{"compound": "(111) body-centered cubic niobium surface", "system": "7.5 Å film", "expt.": "work function 4.37 eV (single crystal, (111) face, recommended from several methods)", "method": "r2SCAN", "work function φ [eV]": 3.7}
{"compound": "(010) TaVF surface", "space_group": "Cm", "system": "4.6 Å film", "method": "PBEsol", "work function φ [eV]": 3.3}